{"compound": "AlN", "system": "complex formed by a gallium atom occupying an aluminum lattice site and a zinc atom occupying an aluminum lattice site, charge 0, spin 1/2, about Cs symmetry, nucleus: Al with 4 N at 1.89 to 1.90 Å, 2.89 Å from the atom with the most spin", "method": "PBEsol on HSE06 geometries", "remark": "the isotropic part lacks core polarization", "²⁷Al isotropic hyperfine coupling constant [MHz]": 4.14, "²⁷Al anisotropic hyperfine constant b (A∥ = a + 2b) [MHz]": 0.35}
{"compound": "α-Al2O3", "space_group": "R-3c", "system": "Sc on Al's site, charge +1, spin 1/2, about C1 symmetry, nucleus: Al with 6 O at 1.84 to 1.97 Å, 1.92 Å from the atom with the most spin", "method": "DD-PBE0 on HSE06 geometries", "remark": "the isotropic part lacks core polarization", "²⁷Al isotropic hyperfine coupling constant [MHz]": -14.9, "²⁷Al anisotropic hyperfine constant b (A∥ = a + 2b) [MHz]": 0.97}
{"compound": "4H-SiC", "space_group": "P63mc", "system": "Al on Si's site next to Be on Si's site, 4H polytype, charge -1, spin 1, on the hexagonal site of Si and the hexagonal site of Si, about C1 symmetry, nucleus: Al with 4 C at 1.96 to 2.01 Å, part of the defect, 3.63 Å from the atom with the most spin", "method": "r2SCAN on HSE06 geometries", "remark": "the ground state is unsure; rough, as it's sensitive to the k-mesh; the isotropic part lacks core polarization", "²⁷Al isotropic hyperfine coupling constant [MHz]": -8.09, "²⁷Al anisotropic hyperfine constant b (A∥ = a + 2b) [MHz]": 4.31}
{"compound": "rutile GeO2", "system": "complex formed by an aluminum atom occupying a germanium lattice site and a vacant oxygen site, charge 0, spin 1/2, about C2v symmetry, nucleus: Al with 5 O at 1.77 to 1.86 Å, part of the defect, 3.72 Å from the atom with the most spin", "method": "r2SCAN on HSE06 geometries", "remark": "this charge is never the stable one; the isotropic part lacks core polarization", "²⁷Al isotropic hyperfine coupling constant [MHz]": 3.08, "²⁷Al anisotropic hyperfine constant b (A∥ = a + 2b) [MHz]": 1.04}